{"compound": "cubic Ra₂LaPtO₆", "space_group": "Fm-3m, cubic", "method": "DFT (r2SCAN)", "absorption cross section per particle volume (C_abs/V) for a small sphere immersed in water, 400 to 700 nm [μm²/μm³]": 2.1, "absorption cross section per particle volume (C_abs/V) for a small sphere immersed in water, 700 to 1350 nm [μm²/μm³]": 4.7}
{"compound": "RbRuCl6", "space_group": "R-3m", "method": "r²SCAN+rVV10", "spacing between the uppermost valence band and the next one of like spin [eV]": 0.31}
{"compound": "monoclinic Ca₂AgMnCl₈", "space_group": "P2/m, monoclinic", "method": "r²SCAN+U+rVV10", "m(Ag) [μ_B]": -0.32, "m(Mn) [μ_B]": 4.39}
{"compound": "H2O", "space_group": "Cmc21", "experiment": "H2O (ice I, P63/mmc): electronic permittivity = 1.72 (243 K, square of optical refractive index); H2O (ice, P63/mmc): refractive index = 1.313 (at 589 nm), size of the birefringence = 0.0014 (at 486 nm, 270 K)", "method": "r²SCAN+rVV10 shifted to the HSE06 gap", "long-wavelength limit of the optical refractive index n∞": 1.34, "optical dielectric constant": 1.79, "index of refraction at 589 nm": 1.34, "double refraction at long wavelengths": 0.002, "Δn at 589 nm": 0.002, "V-number": 83}
{"compound": "cubic Cs₃TeO₄F", "space_group": "P-43m, cubic", "method": "r²SCAN+rVV10", "ΔHf [eV/atom]": -1.9}
{"compound": "Co2MnTe6", "space_group": "C2/m", "method": "r²SCAN+rVV10", "maximum ρλ over the transport axes [×10⁻¹⁶ Ω m²]": 56.7, "current spin polarization [%]": 16}
{"compound": "monoclinic Ca₃Co₂Si₄O₁₄", "space_group": "Cm, monoclinic", "method": "hybrid DFT (HSE06)", "theoretical min. direct gap [eV]": 3.38}
{"compound": "rhombohedral Sr₂PI", "space_group": "R-3m, rhombohedral", "method": "r²SCAN+rVV10", "in-plane (ab) electron effective mass [m0]": 0.43, "electron effective mass along the c axis [m0]": 0.46}